Simulation summary

crystal; symmetry; case; theory; remark; result
SiC; F-43m; substitutional B on the Si site at the C-core 90° Shockley partial, Burgers vector 1/6⟨112⟩, line along ⟨110⟩, glide plane (111), core structure: glide set, with the double-period reconstruction, one defect per 12.3 Å of line; HSE06 on r²SCAN geometries; not checked against measurements; "most stable charge state at the dislocation core with the Fermi level at mid-gap 0.00 e; ground-state charge of the defect in bulk material away from the dislocation, EF at the middle of the band gap -1 e; ε(+1/0) − E_VBM,bulk at the core 0.97 eV; ε(0/-1) − E_VBM,bulk at the core 1.36 eV; (0/-1) transition level above the bulk valence band maximum for the defect in bulk material 0.39 eV"
GaAs; F-43m; Mg_Ga at the Ga core of the Frank partial bounding an intrinsic stacking fault, (111) stacking fault bounded by a 1/3⟨111⟩ partial running along ⟨110⟩, minimum-energy core found, linear defect density 1 per 16.0 Å; HSE06 on r²SCAN geometries; not checked against measurements; "most stable charge state at the dislocation core with the Fermi level at mid-gap -1 e; ground-state charge of the defect in bulk material away from the dislocation, EF at the middle of the band gap -1 e"